rhombohedral Zr2RuAl3 (space group R-3m, #166)
functional: PET-OMAD-S (machine-learned potential)
lowest zone-centre optic mode frequency (negative when imaginary): 72.23 cm-1

rhombohedral B4AsSb3 (space group R3m, #160)
functional: DFT-r2SCAN
lowest zone-centre optic mode frequency (negative when imaginary): 79.15 cm-1